hafnium tungsten oxide (HfWO₅) in #107
functional: PBEsol
lowest optical phonon at the zone centre (negative if imaginary): -176.1 cm⁻¹

tantalum tungsten carbide (Ta₄WC₅) in #166, +0.75% (0001) biaxial strain
functional: PBE
volume: 11.2 Å³/atom